Computed values

## LaRhIn in P-62m, (10-10) surface, 19.6 Å film
r2SCAN+D3(BJ) results
near-Fermi-level density of states (DOS, window half-width ≈ 0.2 eV): 0.685 states/eV per atom

## BaWO4 in P21/m, (001)-oriented surface, 21.8 Å slab
r²SCAN results
CBM depth below vacuum: 3.6 eV

## MgMnAu2 in Fm-3m, (110)-oriented surface, 9.0 Å slab
PBEsol results
spin polarization near E_F: -17.41 %
largest local magnetic moment (spin contribution): 4.088 μB

## Sr2NbSbO7 in Cm
HSE06 results
remark: doubtful: it includes the strain energy of another functional's geometry
energy of mixing ΔE_mix (reference states: Sr2Nb2O7 and Sr2Sb2O7, both in space group Cmc21): -11.76 meV atom⁻¹

## V, (0001) thin film, ~11 Å thick, outermost V replaced by Ti
r²SCAN results
near-Fermi-level density of states (DOS, window half-width ≈ 0.2 eV): 1.549 states/eV per atom

## MgY2Rh3 in P-3m1
PET-OMat-S (machine-learned potential) results
remark: without LO-TO splitting
highest phonon wavenumber at q = 0 (without LO–TO splitting): 249 cm-1

## MgY2Sc in P4/mmm, (110) surface, 12.4 Å film
PBEsol results
calculated bandgap: 0.0 eV

## TiCu2 in P6/mmm, (10-10)-oriented surface, 3.6 Å slab
optB86b-vdW results
WF: 5.0 eV

## TiIr2Cu in P4/mmm, Zn_Cu defect, on 1 of 8 sublattice sites
r²SCAN results
near-Fermi-level density of states (DOS, window half-width ≈ 0.4 eV): 0.673 states/eV per atom

## InAl3Sb4 in Cm, (010)-oriented surface, 11.1 Å slab
HSE12 results
VBM depth below vacuum: 5.3 eV

## SnIn2GeP4 in Fmm2, neutral V_Ge defect, 32-atom supercell
LDA results
near-Fermi-level density of states (DOS, window half-width ≈ 0.4 eV): 0.164 states/eV per atom

## Y3Zn2Al3 in Cmcm, (110)-oriented surface, 8.1 Å slab
HSEsol results
WF: 3.3 eV

## SrMg2Zn2Ge2 in R-3m, Sb_Ge defect, on 1 of 8 sublattice sites
PBEsol+D3(BJ) results
near-Fermi-level density of states (DOS, window half-width ≈ 0.4 eV): 0.283 states/eV per atom

## IrSn in P-3m1, Cd_Ir defect, on 1 of 18 sublattice sites
r²SCAN results
near-Fermi-level density of states (DOS, window half-width ≈ 0.4 eV): 0.369 states/eV per atom

## Ca6SeTe5 in C2/m, (010)-oriented surface, 6.6 Å slab
PBEsol results
VBM depth below vacuum: 4.0 eV

## BaIr4In6, (001) thin film, about 10 Å thick, orientation given in the ordered crystal's axes, with magnesium in place of the outermost indium
PBEsol results
WF: 3.2 eV

## Ti2NbC2N in I4mm
HSE06 results
near-Fermi-level density of states (DOS, window half-width ≈ 0.4 eV): 0.266 states/eV per atom

## Nb2VMo in Fm-3m
SevenNet-0 (machine-learned potential) results
remark: without LO-TO splitting
highest phonon wavenumber at q = 0 (without LO–TO splitting): 140 cm-1

## HfZrCTe in P63mc, neutral Hf-on-Zr antisite, 32-atom cell
HSE06 results
near-Fermi-level density of states (DOS, window half-width ≈ 0.4 eV): 0.217 states/eV per atom

## Ta2MoFe in Fm-3m, (110)-oriented surface, 6.6 Å slab
r²SCAN results
remark: doubtful
average nearest-neighbour interatomic distance: 2.632 angstrom
vertical distance between the film's topmost and bottommost nuclei: 4.393 angstrom
shortest nearest-neighbor distance: 2.560 angstrom

## Cd4HgSeTe4 in P1
r²SCAN results
conduction-band effective mass: 0.07 m₀

## K4IrO4 in C2/m, F_O defect, on 1 of 16 sublattice sites
r2SCAN+D3(BJ) results
remark: doubtful
net spin magnetic moment per cell: 11 μB

## MgZn2Hg2Se2Te3 in P1
LDA results
volume per atom: 28 Å^3/atom

## KNaRu2O6 in C2/c, (001) surface, 3.4 Å film
r²SCAN results
remark: not the ground state
net magnetization: 0.2 μB/atom